DFT results

When KNa₅O₂S [#8] is calculated with DFT (r2SCAN), the static dielectric constant is 6.9.
When PtCoO₂ [#166] (sheared by +2.25% between the [0001] and [112̄0] axes) is calculated with DFT (PBEsol), the electronic density of states near the Fermi level (within about 0.2 eV) is 0.178 states/eV per atom, the mean Fermi speed is 6.233 10⁵ m/s, the directionally averaged bare plasma frequency is 4.583 eV, the ρ0λ averaged over transport directions is 21.41 10⁻¹⁶ Ω m², the strain-induced change in total energy is 1.349 meV per atom and the shear component of the stress tensor is 1.903 GPa.
When Ba₂LuAsO₆ [#225] is calculated with BLYP, the static dielectric constant is 25.7.
We ran r²SCAN+D3(BJ) on MgCdSeS [#1] (remark: doubtful: it includes the strain energy of another functional's geometry) and found that its formation energy per atom is -1.14 eV/atom.